crystal; functional; shortest bond from adsorbate F to surface Al [Å]
F_ad on the Al/Ru-terminated (110) facet of RuAl; rev-vdW-DF2; 1.96